molybdenum hemicarbide (Mo₂C) (space group P-31m, no. 162) by HSE06 → electronic density of states near the Fermi level (within about 0.4 eV) 0.510 states/eV per atom
IrNiO4 (space group P2/c), (001) surface, 7.5 Å film by PET-OMat-S (machine-learned potential) → surface energy σ 1.22 J/m²